First-principles data

Within r2SCAN meta-GGA, MnV<sub>2</sub>Te<sub>3</sub> (space group P6<sub>3</sub>/mcm, hexagonal) is found to have a ΔH<sub>f</sub> of -0.6 eV/atom.

Zr<sub>4</sub>C<sub>3</sub>As (space group P6<sub>3</sub>/mmc, hexagonal) was studied in r2SCAN meta-GGA, where its ΔH<sub>f</sub> equals -1.1 eV/atom.

Within r2SCAN+rVV10, GdBi6InGe4Te15 (space group P3) is found to have an atomic volume of 32 A^3/atom.

Tl3CaHgTa3O14 (space group R-3m) was studied in DD-RSH-CAM with spin-orbit coupling, where its computed DD-RSH-CAM minimum direct gap minus fundamental gap equals 0.18 eV.

CuPuOS (space group P4/nmm, tetragonal) was studied in r2SCAN+rVV10, where its atomic volume equals 15 A^3/atom.

KCuHfSe<sub>3</sub> (space group Cmcm, orthorhombic) was studied in HSE06 hybrid DFT, where its atomic volume equals 24 A^3/atom.

Cd8Sb2Te5 (space group C2/c) was studied in r2SCAN+rVV10, where its atomic volume equals 33 A^3/atom.

Within r2SCAN meta-GGA, an Y<sub>2</sub>In<sub>12</sub>Sn<sub>10</sub>PTe<sub>23</sub>(0 1 0) slab (space group Imm2, orthorhombic) (remark: on the Y2In6Sn4PTe11 side of (010), with the saddle 0.29 eV below the gas) is found to have a dissociative adsorption barrier of gas-phase H<sub>2</sub>O (r2SCAN) of 0.00 eV.